Calculated properties

compound & system & method & remark & result \\
\hline
4H-SiC (space group P6₃mc) in which Al replaces 2.78% of the C atoms (1.3×10²¹ cm⁻³) & periodic supercell, dopant charge state q = 0, k site next to 4 Si, undoped r2SCAN cell parameters, site point group 3m, SOC not included & TASK on r2SCAN geometries & not checked against measurements; another form is close in energy, and other methods may prefer it & doping-induced valence-band-edge shift ΔE$_v$ for the lowest split component (majority spin) -0.178 eV; spectral weight of the lowest component of the split valence band maximum in the majority-spin channel 78 %; ΔE$_{VBM}$ (doped − undoped, 2nd-lowest sublevel, maj. spin) 1.455 eV; 2nd-lowest E$_v$ sublevel spectral weight (majority spin) 15 % \\
As-site-doped InAs (F-43m) with 6.6×10²⁰ Ge atoms per cm³ (3.7% of that sublattice) & periodic dopant array, charge state q = 0, cell fixed to the undoped r2SCAN+rVV10 lattice, no SOC & TASK on r2SCAN geometries & not checked against measurements & shift of the lowest VBM sublevel (doped − undoped) -0.456 eV; spectral weight of the lowest sublevel of the split valence band edge 11 %; dopant-induced energy shift of the second-lowest-lying state split from the valence-band edge 0.159 eV; Bloch spectral weight of the second level of the split VBM in order of increasing energy 88 % \\
heavily gallium-doped 3C-SiC (F-43m, doping concentration 3.0×10²¹ cm⁻³, 6.25% C-site substitution) & periodic dopants in the neutral charge state, lattice vectors of the r2SCAN-relaxed undoped host, spin-orbit effects omitted & LAK on r2SCAN geometries & not checked against measurements; its carriers are neither clearly free nor bound; the valence band edge is ill-defined & doping-induced valence-band-edge shift ΔE$_v$ for the lowest split component (majority spin) -0.559 eV; spectral weight of the lowest component of the split valence band maximum in the majority-spin channel 59 %; ΔE$_{VBM}$ (doped − undoped, 2nd-lowest sublevel, maj. spin) 1.359 eV; 2nd-lowest E$_v$ sublevel spectral weight (majority spin) 35 % \\